DFT results

Calculations on perovskite KTaO3 (-2.4% isotropic strain within the (001) plane) with r2SCAN (remark: doubtful) yield a hole mass (harmonic mean over directions) of 1.430 m_e.

Calculations on ceria (CeO2) in Fm-3m (+1.5% isotropic strain within the (001) plane) with mBJ yield a hole mass (harmonic mean over directions) of 1.658 m_e.

Calculations on KCl (under an applied pressure of 8 GPa) with PBEsol yield a hole mass (harmonic mean over directions) of 1.145 m_e, a shear modulus (Hill average) of 13.58 GPa, a Young's modulus (Hill average) of 37.57 GPa, an elastic constant C11 of 131.8 GPa and an elastic constant C12 of 14.62 GPa. Experiment gives KCl (Fm-3m) at ambient pressure a shear modulus of 10.2 GPa (polycrystal, 99% dense), a Young's modulus of 24 GPa (single crystal, 298 K, forged) and a C12 of 7.04 GPa (single crystal, 298 K). Experiment gives KCl (NaCl type, Fm-3m) at ambient pressure a C11 of 40 GPa (single crystal).

With PBE+rVV10L, we obtain for rutile SnO2 ((001) biaxial strain, ε∥ = -2.4%, ε⊥ = 0) a hole mass (harmonic mean over directions) of 1.335 m_e.